When an O vacancy in amorphous InGaZnO4 of low density (5.24 g/cm³) (168-atom sample no. 8, Fermi level at the conduction band minimum, against ½O2) is calculated with HSE (remark: a learned potential made the glass; not checked against measurements; corrected for the glass's own relaxation), the formation energy E^f[X^q] of the lowest-energy site, q = 0 is 2.58 eV.